Simulation summary

| Crystal | Space group | System | Method | Remark | Result |
|---|---|---|---|---|---|
| (0001) surface of β-Si3N4 bearing 6.0 NH2 and 6.0 NH per square nanometer | - | band of the N-H stretch of weakly hydrogen-bonded NH bonded to two Si (one mode per cell) at the reacting site before the step N-H* + SiMe2(NMe2)2 → N-SiMe(NMe2)2* + CH4, 1.5 nm² supercell | r²SCAN+rVV10 | - | avg. bond length (stretching bonds) 1.021 Å; Cartesian interatomic force constant along the bond 38.1 eV/Å²; H-bond length d(H···N) 2.24 Å |
| the reaction Ni(CH3CH(CH3)NC(CH2)NCH(CH3)CH3)* → Ni* + CH3CH(CH3)NC(CH2)NCH(CH3)CH3* on Si-terminated NiSi2(111) | - | - | RPBE//rev-vdW-DF2 | this method puts whole depositions too far uphill | ΔE of reaction with adsorbates at infinite separation -0.09 eV |
| ligand redistribution WO2Cl2(g) + AlI3(g) → WO2ClI(g) + AlClI2(g) | - | - | ωB97X-D3(BJ) | - | length of the reacting W–Cl bond in the first reactant 2.25 Å; W-Cl Mayer BO (reacting bond, reactant 1) 1.09; Hirshfeld charge q_W in reactant 1 0.78 e; Al–I interatomic distance for the bond undergoing reaction in the second reactant 2.43 Å; MBO(Al–I) for the reacting bond in the second reactant 1.29; q(Al) (Hirshfeld, second reactant) 0.35 e |
| wurtzite GaN with La on 8.33% of the cation sites | - | (0001) film at -3% biaxial strain, one quasi-random Ga44La4N48 cell, uniform polarization reversal through the layered hexagonal structure | HSE06 on r²SCAN+rVV10 geometries | not checked against measurements | energy barrier to polarisation reversal, ΔEb 536.6 meV per formula unit |
| zinc-blende GaAs | F-43m | interstitial Ir, net spin 1 μB at charge 0 and 0 μB at charge -1 | DD-r²SCAN | other motions may carry the capture; the carrier changes its orbital on the way; such barriers missed their lab check, and real ones can be far lower | ΔEb for h⁺ capture (Marcus), initial charge state -1 0.68 eV |
| one extra H2O molecule (intact or dissociated into two OH groups) in amorphous In-Ga-Zn-O (In:Ga:Zn = 10:1:1) | - | charge 0, as two hydroxyls, with O bonded to In at 2.18 Å, In at 2.29 Å, In at 2.45 Å, and O bonded to Zn at 2.07 Å, In at 2.29 Å, In at 2.44 Å | r2SCAN | a learned potential made the glass | ω_max of the defect (harmonic, host fixed) 3675 cm^-1; mean atoms-in-molecules (AIM) charge of that oxygen -1.27 e |
| the aqueous cleavage of the Hf-O bond of Hf(OH)3-OTi(OH)3 (a cluster model of doped or mixed HfO2) by H3PO4 | - | 3 further explicit waters, etchant at 1 mol/L, a path on which the metal first binds the new group | ωB97M-V/SMD//B3LYP-D4 | this method missed its lab check; includes the metal's uptake of water; the metal may hold too few waters; forms with a further bridge, which can be much lower, were left out | G_rel of the product complex (25 °C, reference: infinitely separated reactants) -72.5 kJ/mol |
| amorphous Ta2O5 with 4.7 OH per 100 Å² of surface | - | reaction [C2H3O2]H* + Hf(NMe2)4 → [C2H3O2]Hf(NMe2)3* + HNMe2 (Hf(NMe2)4 = tetrakis(dimethylamido)hafnium) at a full inhibitor layer of acetic acid (bound by AcOH + OH* → C2H3O2* + H2O; 3.9 per nm²), 1.27 nm² surface unit cell | rev-vdW-DF2//r²SCAN+rVV10 | not checked against measurements; one patch of a glass that a learned potential made; the slab has a lower form | E(adsorbed products) − E(separated reactants) -2.41 eV; reaction energy between isolated reactants and isolated products -1.78 eV |